DFT results

Compound & Symmetry & System & Functional & Result & measured \\
\hline
tetragonal zircon BiVO4 & I41/amd & - & r2SCANh & calculated smallest direct gap 3.60 eV; density ρ 6.31 g/cm³; energy above the convex hull of competing phases -61 meV/atom & density = 6.25 g/cm³ (dreyerite, X-ray) \\
GaAl3Te6 & P1 & - & r2SCAN+rVV10 & rigidity modulus 18 GPa; E-modulus 46 GPa & - \\
Al7Ga5O16 & R3m, No. 160 & temperature: 300 & Boltzmann equation in PET-MAD, on a structure that the potential relaxed and DFT didn't & coherence (tunnelling) conductivity normalised to total κL at 300 K (BTE, MLIP force constants) 16.45 %; proportion of heat-carrying phonon scattering due to 4-phonon interactions at 300 K (Peierls-Boltzmann equation, machine-learning force field) 5.8 %; mean free path above which phonons carry half of the heat at 300 K (Boltzmann transport, machine-learned potential) 7.3 nm; phonon thermal conductivity along a at 300 K from the BTE with MLIP force constants 3.86 W/mK; bb component of the lattice thermal conductivity tensor at 300 K (BTE with MLIP force constants) 3.86 W/mK; κL,c(300 K) from MLIP + phonon BTE 1.97 W/mK & - \\
ZrTi2 & P6/mmm & (21-31) surface & r²SCAN & surface energy 2.01 J/m2 & - \\
TiNi3 & P63/mmc & - & r2SCAN, from the Fermi surface & mean plasma frequency 2.25 eV & - \\
Ac2Cu2O5 & Ima2, No. 46 & - & Boltzmann equation in r2SCAN+U & wave-like tunneling fraction of the lattice thermal conductivity at 300 K from the Boltzmann transport equation with r2SCAN+U 23.98 %; r2SCAN+U average phonon linewidth-to-frequency ratio at 300 K 6.4 % & - \\
alpha-BeCl2 & Ibam & - & HSE06+D3 & net magnetic moment μ 0.00 Bohr magnetons per atom & - \\
AgAuGe2Te6Tl2 & C2/c, No. 15 & temperature: 300 & Boltzmann equation in r2SCAN & mean relative spectral width of the phonon modes at 300 K from Boltzmann transport theory at the r²SCAN level 10.64 % & - \\